Computed values

Compound  Space group  System  Functional  Remark  Result
cesium interstitial in amorphous La2O3  -  charge +1, Fermi level at mid-gap, mean over cells' lowest sites  DD-PBE0 on r2SCAN geometries  not checked against measurements; a learned potential made the glass; the glass settled further in some cells; this method may prefer other sites  solution energy with a gas-phase Cs atom as reference -1.15 eV
c-BP  -  Pd_B, with the pure elements as reservoirs  r2SCAN with HSE06 band edges  not checked against measurements  defect formation energy at mid-gap 3.90 eV; defect charge state q (EF at midgap) 0.00 e
the second transition state in the aqueous cleavage of the Si-O bond of Si(OSiH3)(CH3)2-OSiH3 (a cluster model of a low-k organosilicate) by HF2⁻ with NH4⁺  -  3 further explicit waters, etchant at 1 mol/L, its parts already together, associative path; at this point: Si-O breaks and 2 H transfers  B3LYP-D4/C-PCM  -  Si(central)–O(leaving) bond length 1.911 angstrom; magnitude of the imaginary frequency ν‡ 649 cm-1
initially bare Al(100), after adsorbing 9.4 I per nm²  -  reaction I(g) → I(surface), 1.27 nm² cell  r2SCAN+rVV10  this method missed its lab check; a rebuilt layer, which a real surface needn't reach  mean differential reaction energy over the range from zero to this coverage -2.50 eV
monoclinic HfO2  -  Si_Hf-Si_Hf pair, net spin 0 μB at charge 0 and 1 μB at charge -1  HISS  one charge is never the lowest (negative U); one vibration describes it poorly; such values missed their lab check  S (q = 0, from the q = -1 geometry) 54; effective phonon energy ħΩ in charge state 0, along the 0/-1 configuration coordinate 48 meV; effective phonon energy ħΩ in charge state -1, along the 0/-1 configuration coordinate 32 meV
β-ZrF4(100)  -  reaction Zr* + PEt3(g) → Zr(PEt3)* at a top Zr atom (originally bonded to 6 F), 1.54 nm² cell  HSE06-D3(BJ)//r2SCAN+rVV10  not checked against measurements  ligand uptake energy (negative = exothermic) -1.89 eV
amorphous In-Ga-Zn oxide (In:Ga:Zn = 4:2:3)  -  Zn atom (bonded to 5 O; to 4 O without the defect; 3.79 Å from the defect) at an O vacancy with one H 2.7 Å away (charge -1; as H on metal; the missing O was bonded to 1 In, 1 Ga and 1 Zn; the metals nearest to the vacant site are Zn at 1.8 Å, In at 1.8 Å, In at 2.8 Å, In at 2.9 Å and Ga at 3.1 Å)  LAK on r2SCAN geometries  such values missed their lab check; a learned potential made the glass; metals trap two of the electrons, and in HSE06 such forms are almost never as stable as charge +1  C_Q(⁶⁷Zn) 14.4 MHz
hydroxylated (101) face of α-cristobalite SiO2 with 4.9 OH nm⁻² present as single silanols  -  band of the O-H stretch of weakly hydrogen-bonded OH bonded to Si (the higher in wavenumber of 2 such; one mode per cell) at the reacting site before the step O-HfBr3* + NH3 → O-HfBr2(NH2)* + HBr (earlier: HfBr4 binds at O-H and loses Br as HBr), 1.6 nm² cell  GGA-PBEsol  not checked against measurements  IR intensity per cell with the field normal to the surface 1.2 km/mol
one adsorbed Ni atom on an Au(111) substrate  -  -  transition-state theory on RPBE with r2SCAN+rVV10's prefactor  the same calculation in r2SCAN+rVV10 missed its lab check on barriers  hop frequency per pathway in the easiest direction at 25 °C 4.2e+10 s⁻¹; hop frequency per pathway in the easiest direction at 100 °C 1e+11 s⁻¹
rutile SnO2  -  Cl_O, charge +1  PBEsol (partly with r2SCAN force constants) + T-matrix  not checked against measurements; the defect's scattering is probably a little low; a charged defect's resonance can depend on the cell's size  lowest-lying phonon scattering resonance frequency, phase-shift derived, sharp or broad 2.2 THz
Si–H oxidation in Si(GeH3)(SiH3)2–H (SiGe cluster model) by H2O2(aq)  -  3 further explicit waters, etchant at 1 mol/L, multistep oxidation  ωB97M-V/C-PCM//B3LYP-D4  this method missed its lab check; the change with temperature is unreliable  log10 of the Eyring rate constant per bond (s⁻¹) at 80 °C and 1 M etchant -10.0
h-BN  -  B_N-Si_B pair, at the measured lattice, charge 0, spin 1/2, about Cs symmetry, nucleus: N with 2 B at 1.43 to 1.45 Å and 1 Si at 1.66 Å, 3.01 Å from the atom with the most spin, mean of 2 alike  DD-PBE0 on HSE06 geometries  -  a_iso(¹⁴N) 0.41 MHz; nitrogen-14 anisotropic hyperfine parameter (A∥ − a)/2 0.77 MHz; ¹⁴N quadrupole coupling constant e²qQ/h -0.87 MHz; ∫(ρ↑ − ρ↓) dV over the atom's Voronoi cell 0.010 electrons
adsorbate-free Ru(0001)  -  band of the symmetric Ru-C stretch of CH2 bonded to C and two Ru (one mode per cell) at the reacting site after the step Et* → CH2=CH2* + H* (earlier: Et is adsorbed alone), 1.0 nm² cell  GGA-PBEsol  the product may have lower forms  average length of the stretching bonds 2.186 angstrom
oxygen interstitial near the interface between monoclinic ZrO2(001) and amorphous SiO2  -  2.4 Å into the monoclinic ZrO2 from interface 1, bonded to 1 O at charge +2, bonded to 1 Si + 1 Zr at charge -2  HISS  one site in one model; a metastable level in HSE06; includes a wider rearrangement of the stack; the defect moves or rebonds away from this site; not converged with the cell's size; its depth differs with its charge; the same calculation in HSE06 missed its lab check  Fermi level above the monoclinic ZrO2 VBM at which charge states +2 and +1 have equal formation energy 3.77 eV
MgO  Fm-3m  Sc on Mg's site next to a vacancy of Mg, in its lowest form at each charge  HSE06  not checked against measurements  (0/-) charge transition level above the VBM 0.74 eV; pressure derivative of the (0/-1) level position above the valence-band maximum 4 meV/GPa; pressure coefficient of EC − ε(0/-1) 61 meV/GPa
aqueous-phase Ti–O bond scission in the TiO2 cluster model Ti(OH)3-OTi(OH)3 by HO2⁻ without O–O cleavage in the anion  -  3 further explicit waters, etchant at 1 mol/L, a path on which the metal first binds the new group  PBE0-D3(BJ)/SMD//B3LYP-D4  this method missed its lab check; includes the metal's uptake of water; the metal may hold too few waters; forms with a further bridge, which can be much lower, were left out  ΔG(TS4) vs. separated reactants (Ti–O cleavage, 25 °C) -22.2 kJ/mol; relative free energy of the product complex (PC) at 25 °C, with the sum of the isolated reactants set to zero -36.5 kJ/mol
gaseous NiS  -  name: nickel monosulfide  G0W0@ωB97X-D3(BJ)//ωB97X-D3(BJ)  not checked against measurements  electron binding energy of occupied level 7, numbered downward from the highest with degenerate levels taken together 10.2 eV; electron binding energy of occupied level 8, numbered downward from the highest with degenerate levels taken together 11.1 eV; electron binding energy of occupied level 9, numbered downward from the highest with degenerate levels taken together 11.4 eV; electron binding energy of occupied level 10, numbered downward from the highest with degenerate levels taken together 11.8 eV; electron binding energy of occupied level 11, numbered downward from the highest with degenerate levels taken together 12.0 eV; electron binding energy of occupied level 12, numbered downward from the highest with degenerate levels taken together 19.6 eV
the reaction Hf(cyclo[CCHCHCHCH])(N(CH3)2)3* → Hf(N(CH3)2)3* + cyclo[CCHCHCHCH]* on Hf/N-terminated HfN(100)  -  -  r2SCAN+rVV10//rev-vdW-DF2  the same calculation in rev-vdW-DF2 missed its lab check; an adsorbate's ring lies on the surface, and has nearly left its metal; no saddle was found on the path  activation energy along the proposed path, from the adsorbed reactant 0.53 eV
Al2O3/4H-SiC(0001) stack  -  O atom (bonded to 2 Al at 1.71 to 1.77 Å with an angle of 111°; 4.7 Å from the defect's centre; 3.1 Å into the amorphous Al2O3 from the interface at the Si face (0001) of 4H-SiC) at interstitial H (charge -1; 2.9 Å into the amorphous Al2O3 from the interface at the Si face (0001) of 4H-SiC) in a stack  r2SCAN ΔSCF on HSE06 geometries  atoms' shifts narrowly missed their lab check; one small model of the interface; includes a wider rearrangement of the stack  defect-induced shift in the O 1s binding energy of the same atom -0.72 eV
amorphous InGaZnO4 quenched at 3 K/ps  -  In atom (bonded to 6 O; 3.61 Å from the defect) at an O vacancy holding two H (charge 0; as two H on metals; the missing O was bonded to 2 In and 2 Zn; nearest metals In at 2.0 Å, Zn at 2.0 Å, Zn at 2.2 Å, In at 2.7 Å and Ga at 3.3 Å)  r²SCAN  such values missed their lab check, which had only other elements; a learned potential made the glass  ¹¹⁵In nuclear quadrupole coupling constant (C_Q) -85 MHz; η (EFG) 0.83
In-Ga-O in the amorphous phase (In:Ga at. ratio 1:2)  -  O atom (bonded to 3 Ga; 1.62 Å from the defect) at an O vacancy holding two H (charge +2; as one H on metal and a hydroxyl; the missing O was bonded to 2 In and 1 Ga; nearest metals Ga at 1.9 Å, In at 2.3 Å, In at 2.4 Å, In at 3.4 Å and Ga at 3.5 Å)  r²SCAN  such values missed their lab check; a learned potential made the glass; includes a lasting rearrangement of the glass  NQCC C_Q for ¹⁷O 3.52 MHz; η (EFG) 0.74
adsorbate-free Pd(111)  -  C atom (bonded to H, 2 C and Ru; C-C 1.43 to 1.44 Å, C-Ru 2.17 Å; one of 3 alike) of intact adsorbed Ru(EtCp)2, coverage 0.95 per nm²  PBEsol ΔSCF on r2SCAN+rVV10 geometries  its lab check passed, but had no case like this; partly dissociated, with a bond stretched by over 18%  C 1s core-level binding energy (CLBE, Fermi-level reference, aligned to one measured peak) 284.57 eV
zinc-blende GaAs  No. 216  B_Ga-H_i pair, charge -1, C3v symmetry  RPBE at r2SCAN's lattice  -  bond length r(B–H) at the defect centre (64-site cell, one-point Brillouin-zone sampling) 1.214 angstrom
8-formula-unit SrZrO3 perovskite supercell with 1 C substituted for Zr  -  stress-free, space group P1  r2SCAN+rVV10  not checked against measurements  ⟨Sr–X⟩ bond length 2.662 angstrom; minimum bond length around Sr 2.425 angstrom; effective coordination number of Sr 7.7; largest deviation of Sr from its ideal lattice site 0.47 angstrom; ⟨Zr–X⟩ bond length 2.077 angstrom; minimum bond length around Zr 1.888 angstrom